First-principles data

r2SCAN+D3(BJ)-ATM predicts that MgScGa (space group P-62m, hexagonal) has an E_f of -0.50 eV per atom.
r2SCAN predicts that Mn3SnN (space group Cmcm, orthorhombic) (remark: doubtful: it relaxed to a cell whose proportions differ from the given one's by over 8%) has a computed VBM–CBM gap of 0.00 eV.
MGGAC predicts that Pb2ClF5 (space group I4mm, tetragonal) has a hole effective mass (harmonic mean over directions) of 0.884 mₑ.
N12-SX gives the Ba2OsH6(111) surface (space group Fm-3m, cubic) (13.8 Å film) an EA of 1.10 eV.
r2SCAN+D3(BJ)-ATM predicts that YScPd (space group P31m, trigonal) has a density of states within about 0.4 eV of the Fermi energy of 1.002 states/eV per atom.
MACE-MPA-0 (machine-learned potential) predicts that the Rh4Cu(110) surface (space group I4/m, tetragonal) (12.6 Å film) has a surface energy per unit area of 2.58 J m⁻².
SevenNet-0 (machine-learned potential) predicts that a neutral gold-on-tin antisite (4-fold site) in Sr2Au4AgSn3 (space group P-4m2, tetragonal) (30-atom cell, from the pure elements) has a defect formation enthalpy ΔHf of 0.44 eV.
PET-OMAD-S (machine-learned potential) gives the η-AuSn4(010) surface (space group Ccce, orthorhombic) (5.9 Å film) a surface energy per unit area of 0.37 J m⁻².
PBEsol predicts that a carbon dopant on a nitrogen site (next to 4 Hf and 2 Zr) in Hf2ZrTiN4 (space group P4/mmm, tetragonal) (1 in 16) has a substitution energy of 1.71 eV.
r2SCAN+rVV10 predicts that RuIrCu2Al8 (space group P422, tetragonal) has a density of states within about 0.4 eV of the Fermi energy of 0.398 states/eV per atom.
PET-OMat-S (machine-learned potential) gives In5Ga2As7 (space group R3m, rhombohedral) an E_f of -0.24 eV per atom.
HSE06 predicts that a neutral zinc-on-lanthanum antisite in Mg8LaZn4 (space group I4/mmm, tetragonal) (52-atom cell) has a density of states within about 0.4 eV of the Fermi energy of 0.319 states/eV per atom.
rVV10 predicts that a 2D slab of silver tricyanomethanide (space group Ima2, orthorhombic) (1 layer) has a computed direct band gap of 3.305 eV.
HSE06 gives the Ca2Ag(110) surface (space group Pnma, orthorhombic) (5.3 Å film) (remark: doubtful: it includes the strain energy of another functional's geometry) a surface energy per unit area of 0.52 J m⁻².
HSE06 predicts that the (010) surface of Pb5Se4Te (space group Immm) (9.3 Å film) has an EA of 3.56 eV.
PBEsol predicts that the ScNi5Al4(110) surface (space group P4/mmm, tetragonal) (6.1 Å film) has a surface energy per unit area of 1.68 J m⁻².
r2SCAN gives a neutral Li interstitial in SrBiO3 (space group R3) (30-atom cell, from the pure elements) a defect formation enthalpy ΔHf of -1.42 eV.
PET-MAD-S 1.6 (machine-learned potential) predicts that Ba3Sr3BiSb2Cl3 (space group Cm, monoclinic) has an E_f of -1.84 eV per atom.
SG4 gives Li6Zn5Sn (space group Immm) an E_f of -0.16 eV per atom.
PBEsol gives LaAg2Al2 (space group I4/mmm, tetragonal) a density of states within about 0.4 eV of the Fermi energy of 0.633 states/eV per atom.
r2SCAN gives SnSi2Ge3C2 (space group Pmm2, orthorhombic) a density of states within about 0.4 eV of the Fermi energy of 0.268 states/eV per atom.
rSCAN gives ScAu3O6 (space group P-1, triclinic) a computed largest energy gap near the Fermi level of 1.219 eV and a computed energy separation between the highest filled and lowest empty states of 1.219 eV.
r2SCAN predicts that a lead dopant on an aluminum site (site 2 of 2) in Ga5Al3Sb8 (space group Amm2, orthorhombic) (1 in 6) has a lattice parameter a of 4.386 Å, a b lattice parameter of 17.54 Å, a c-axis lattice parameter of 12.39 Å, an average nearest-neighbor distance at the 4-coordinate dopant site of 2.937 Å and an atomic volume change ΔΩ/Ω0 of 2.429 %.
r2SCAN gives the V3Cr2Ru(110) surface (space group P4/mmm, tetragonal) (4.1 Å film) a surface energy per unit area of 3.19 J m⁻².